Simulation summary

Q: What does r2SCAN+rVV10 with HSE06 band edges give for the S_i defect in rock-salt SrS [Fm-3m, #225]?
A: The transition level above valence band (+2/+1) is 0.07 eV, the transition level below conduction band (+2/+1) is 3.38 eV, the transition level above valence band (+1/0) is 0.40 eV, the transition level below conduction band (+1/0) is 3.05 eV, the transition level above valence band (0/-2) is 3.32 eV and the transition level below conduction band (0/-2) is 0.13 eV.